| Crystal | System | Method | Remark | Electric quadrupole interaction constant C_Q(⁶⁷Zn) [MHz] |
|---|---|---|---|---|
| amorphous InGaZnO₄ cooled from the melt at 270 K/ps | Zn atom (bonded to 4 O at 1.89 to 2.03 Å), pristine structure from quench run 8 | r2SCAN with semicore states | such values missed their lab check; a learned potential made the glass | 19.0 |